With DFT-r2SCAN, we obtain for Zr₃TiO in Pm-3m, cubic a volume of 17.9 Å³/atom.

Calculations on La₂CuPdO₆ in P2₁/c, monoclinic with DFT-r2SCAN yield a volume of 12.3 Å³/atom.

With DFT-r2SCAN, we obtain for Mg2Pt9Bi in P4/mmm a volume of 15.9 Å³/atom.

With DFT-r2SCAN, we obtain for Sc₂ZnIn in P4/mmm, tetragonal a volume of 20.3 Å³/atom.

With r2SCAN+rVV10, we obtain for PbGd₂I₂ in P-3m1, trigonal a volume of 36.4 Å³/atom.

Calculations on SrPtGa in P6₃/mmc, hexagonal with DFT-r2SCAN yield a volume of 24.1 Å³/atom.

With DFT-r2SCAN, we obtain for TbPd₂Ge in Pnma, orthorhombic a volume of 18.2 Å³/atom.

Calculations on Ni₂RhSe₂ in P-1, triclinic with DFT-r2SCAN yield a volume of 14.9 Å³/atom.